Calculated properties

| Compound | Symmetry | System | observed | Method | Remark | Result |
|---|---|---|---|---|---|---|
| Be2Si2As3P | #5 | - | - | SOGGA | - | conduction-band effective mass 0.34 mₑ |
| Mn4GaAl | Cmmm | - | - | optB88-vdW | - | N(E) within ~0.2 eV of EF 1.015 states/eV per atom |
| Mg3Y | Pm-3m | - | - | PET-OMAD-S (machine-learned potential) | without LO-TO splitting | maximum zone-center phonon frequency (no LO-TO splitting) 219 cm-1 |
| VIr2Rh | #123 | +1% (110) biaxial strain | - | HSE06 | - | minimum optical phonon frequency ω_min at the Γ point (imaginary modes negative) 78.97 cm-1 |
| ilmenite-type magnesium metastannate | - | - | a = 5.25, c = 14.09 Å (ilmenite, X-ray diffraction) | r²SCAN | - | mass density 5.621 g cm⁻³; average nearest-neighbor distance ⟨dNN⟩ 2.038 Å; a 5.265 Å; lattice constant c 14.10 Å; Sn–neighbour distance averaged over the 6 closest atoms 2.081 Å |
| TaVSn2 | #107 | pressurized to 2 GPa | - | r²SCAN+rVV10+SOC | - | V/N 20.2 Å^3/atom |
| Y2Ga3Al3 | #47 | - | - | optB88-vdW | - | V/N 19.5 Å^3/atom |
| NbTiC | #129 | - | - | PBEsol | - | C33 282.2 GPa; C44 102.4 GPa; Drude ħω_p (rms average over x, y and z) 4.393 eV; intraband plasma frequency ωp (E ∥ ab) 5.270 eV; orientation-averaged ρλ product 11.50 10⁻¹⁶ Ω m²; ρ0λ within the basal plane 8.057 10⁻¹⁶ Ω m² |
| Mg2Pd2Al | #71 | uniaxially strained by +1% along [001] | - | r²SCAN | - | V/N 17.4 Å^3/atom |
| La2AlSi2 | Immm | - | - | PET-OMat-S (machine-learned potential) | without LO-TO splitting | maximum zone-center phonon frequency (no LO-TO splitting) 316 cm-1 |
| Nb3Ru | Fm-3m | at 10 GPa | - | r²SCAN | - | N(E) within ~0.2 eV of EF 0.521 states/eV per atom; mean carrier speed at the Fermi energy 5.779 10⁵ m/s |
| Ti2WMoS2Se6 | #25 | -2% (010) biaxial strain | - | r²SCAN+D3(BJ) | - | a 3.256 Å; cell length b 12.79 Å; lattice constant c 5.737 Å; mass density 6.352 g cm⁻³; average nearest-neighbor distance ⟨dNN⟩ 2.475 Å; minimum first-shell distance around W 2.516 Å |